{"compound": "monoclinic (P21/c) HfO2 with Si on 6.25% of the cation sites", "system": "clamped to the polar phase's (001) plane at -3% biaxial strain, in its own lowest orientation, one quasi-random Hf30Si2O64 cell", "method": "r²SCAN+rVV10", "average effective coordination number of Si": 5.5, "mean Si bond length [angstrom]": 1.813, "average effective coordination number of Hf": 6.4, "mean Hf bond length [angstrom]": 2.097, "average effective coordination number of O": 3.2, "mean O bond length [angstrom]": 2.067}